Computed values

* a Σ5(210) grain boundary in Cu with S in hole 1: r²SCAN (our DFT code, on a learned potential's structure, grain ang: 16, mesh ang: 48, relaxed ang: 11) segregation energy per defect -1.20 eV, γ_GB -0.34 J/m²
* Ru (10-12) GB structure 2 with C_i at site 3 and C_Ru at the loose site: r²SCAN (VASP, on a learned potential's structure, cutoff ev: 450, mesh ang: 32, semicore: True) segregation energy per defect -0.0800 eV, γ_GB 1.41 J/m²
* Cu Σ5(310) GB with three O interstitials (sites 1, 2 and 3): HSE06 (VASP, on a learned potential's structure, coarse mesh) segregation energy per defect -1.13 eV
* Ru (10-11) GB with O_i at site 1 in a 2× cell: r²SCAN (our DFT code, on a learned potential's structure, mesh ang: 32) segregation energy per defect -0.73 eV
* a Σ7(123) grain boundary in Mo with S in hole 1 and O for its tight atom, in a 2-fold cell: r2SCAN segregation energy per defect -2.21 eV, γ_GB 0.12 J/m², excess volume V_ex 0.767 Å, grain boundary specific resistivity 1.016 fΩ m²
* a Σ9(221) grain boundary in Cu with C in hole 1 and C in hole 3 and O for its roomy atom and S for its tight atom: HSE06 (our DFT code, on a learned potential's structure, coarse mesh) segregation energy per defect -0.63 eV, γ_GB -1.28 J/m²
* (110) twist grain boundary (Σ = 3) of Mo with O inserted interstitially in cavity 1: HSE06 (our DFT code, on a learned potential's structure, coarse mesh) segregation energy per defect -1.67 eV
* C-decorated Σ3(111) GB in Mo (interstitial position 1): r2SCAN segregation energy per defect -2.16 eV, excess volume V_ex 0.450 Å
* Σ = 5 (210) CSL boundary in Mo containing two vacancies, one each at the spacious site and the tight site: LDA (VASP, on a learned potential's structure, relaxed ang: 4) segregation energy per defect -2.87 eV, γ_GB 2.139 J/m²
* S-segregated Σ5(310) boundary in Mo (interstitial position 1): LDA (Quantum ESPRESSO, on a learned potential's structure) segregation energy per defect -2.55 eV, γ_GB -0.89 J/m²
* Cu Σ5(310) grain boundary (structure 2) with C at interstitial site 3 and S substituted at the tight site: PET-MAD (a learned potential) segregation energy per defect -0.52 eV, γ_GB 0.45 J/m², excess volume V_ex 1.34 Å